DFT results

PW6B95-D3(BJ)//ωB97X-D3(BJ) run on gas-phase reaction Ru(C2H5)Cp(CO)2 + cyclo[NHSiH2NHSiH2] → Ru(NHSiH2NHSiH2CH2CH3)Cp(CO)2, second reactant: a molecular model of a silazane ring of two Si; surface modeled: silicon nitride (remark: not checked against measurements; a structure keeps a stray imaginary mode) finished: enthalpic barrier at 298 K from infinitely separated reactants along the singlet reaction path = 199.7 kJ/mol
HSE06-D3(BJ)//r²SCAN+rVV10 run on Cu2O(100) with 5.6 bridging OH per nm² (a model of copper's native oxide), reaction [C2H3O2]* + Ru(tmm)(CO)3 → [C2H3O2]Ru(tmm)(CO)2* + CO (Ru(tmm)(CO)3 = tricarbonyl(trimethylenemethane)ruthenium) at a full inhibitor layer of acetic acid (bound by AcOH + OH* → C2H3O2* + H2O; 5.6 per nm²), 1.43 nm² cell (remark: not checked against measurements) finished: E(adsorbed products) − E(separated reactants) = 0.78 eV
r²SCAN+rVV10 run on Ir(111) surface with a 1/4 ML (2×2) oxygen overlayer in fcc hollow sites, N atom (bonded to 2 C and Ta; N-C 1.40 to 1.46 Å, N-Ta 2.07 Å; one of 3 alike) of intact adsorbed Ta(NMe2)5, adsorbate coverage of 0.98 per nm² (remark: at best metastable, as a reacted form is lower) finished: Δz above the uppermost heavy atom of the adsorbate-free surface = 2.6 Å
binary-encounter-Bethe (BEB) theory on Hartree-Fock orbitals with an ωB97M-V threshold run on gaseous V(O)Me3, name: trimethyloxovanadium (remark: not checked against measurements; Hartree-Fock's electronic state may differ from DFT's) finished: total electron-impact ionization cross section at 100 eV = 13.7 Å², total electron-impact ionization cross section at 200 eV = 11.1 Å², total electron-impact ionization cross section at 500 eV = 6.67 Å², total electron-impact ionization cross section at 1000 eV = 4.08 Å²
rev-vdW-DF2//PBE0-D3(BJ) run on gas-phase reaction AlH(CH3)Cl → Al(CH3)Cl + H (remark: not checked against measurements) finished: reaction enthalpy at 298 K = 340.1 kJ/mol
PBE0-D3(BJ)//ωB97X-D3(BJ) run on gas-phase ion-pair formation e⁻ + VO(OiPr)3 → V(OiPr)3⁺ + O⁻ + e⁻ (remark: not checked against measurements) finished: E_th (thermochemical, 0 K) = 10.83 eV
rev-vdW-DF2 run on the reaction Mo(NH2)Cl5* → Mo(NH2)Cl4* + Cl* on Mo/N-terminated β-Mo2N(001) (remark: this method puts whole depositions too far uphill) finished: Δ_rE for separately adsorbed species = -3.07 eV
rev-vdW-DF2 run on P in place of one Cu atom 4.1 Å below the Cu(111) surface finished: vertical offset of P above the highest atoms of the clean substrate = -4.16 Å, P displacement from the ideal lattice site = 0.01 Å, P–Cu NN distance = 2.54 Å, P Bader charge = -0.43 e, Δr_max (host atoms) = 0.02 Å